La3Au3Sb4 (space group I-43d), temperature: 900, carriers: holes, doping: 19; DFT (r2SCAN); AMSET peak σS² along the most favorable axis divided by σS² along the least favorable axis at equal p-type doping and 900 K 1.0; peak p-type ZT at 900 K with an assumed lattice thermal conductivity 1.96; hole deformation potential 1.1 eV; high-frequency dielectric constant used as input to AMSET 22.5
Sr3As4 (space group Fdd2), temperature: 900, carriers: holes, doping: 19; DFT (r2SCAN); AMSET peak σS² along the most favorable axis divided by σS² along the least favorable axis at equal p-type doping and 900 K 4.3; peak p-type ZT at 900 K with an assumed lattice thermal conductivity 0.42; hole deformation potential 1.6 eV; high-frequency dielectric constant used as input to AMSET 9.6; AMSET input static dielectric constant ε0 15.9; ħω_po 19 meV
LT-TiPtGe, temperature: 900, carriers: holes, doping: 19; DFT (r2SCAN); AMSET peak σS² along the most favorable axis divided by σS² along the least favorable axis at equal p-type doping and 900 K 1.0; peak p-type ZT at 900 K with an assumed lattice thermal conductivity 1.89; hole deformation potential 1.1 eV; high-frequency dielectric constant used as input to AMSET 17.4; AMSET input static dielectric constant ε0 22.5; ħω_po 32 meV
Sc4C3 (space group I-43d), temperature: 900, carriers: holes, doping: 19; DFT (r2SCAN); AMSET peak σS² along the most favorable axis divided by σS² along the least favorable axis at equal p-type doping and 900 K 1.0; peak p-type ZT at 900 K with an assumed lattice thermal conductivity 1.25; hole deformation potential 0.4 eV; high-frequency dielectric constant used as input to AMSET 16.5